Calculated properties

crystal & case & theory & remark & result \\
\hline
a free-standing (011) film of 8 cation layers cut from polar orthorhombic (Pca21) ZrO2 & polar axis c, with 1 × (O²⁻ added on the positive face and O²⁻ taken off on the negative face) per 38 Å² cell & HSE06 on r²SCAN+rVV10 geometries & not checked against measurements; it may have no barrier to the lower form; only metastable; the k-mesh can miss a band edge & ionisation energy (polarization's positive face) 7.63 eV; ionisation energy (polarization's negative face) 6.05 eV; electron affinity (polarization's positive face) 3.05 eV; electron affinity (polarization's negative face) 1.47 eV; calculated band gap (counting any surface states) 4.6 eV \\
amorphous indium gallium zinc oxide with an atomic ratio of In:Ga:Zn = 4:1:1 & In atom (bonded to 5 O at 2.08 to 2.24 Å), pristine, quenched model 1 & r²SCAN with semicore states & such values missed their lab check, which had only other elements; a learned potential made the glass & quadrupole coupling C_Q of ¹¹⁵In 318 MHz \\
Si$_{0.5}$Ge$_{0.5}$(100)-(2×1) with the dangling bond of each dimer atom saturated by one H & PH3 adsorbed, lateral cell area: 1.22 nm² & HSE06-D3(BJ)//r²SCAN+rVV10 & not checked against measurements; one random arrangement of the alloy & molecular adsorption energy (negative if bound) -0.33 eV \\
Si–Ge oxidation by HO$_2$⁻(aq) in SiGe modeled as the SiF$_3$-GeH$_3$ cluster & 1 M etchant, +3 explicit H2O, multi-step oxidation & r²SCAN-D4/SMD//B3LYP-D4 & this method missed its lab check; no saddle was found, so a constrained structure stands in for it & Gibbs energy of the first transition state relative to the separated reactants (Si-O forms, 25 °C) 18.4 kJ/mol \\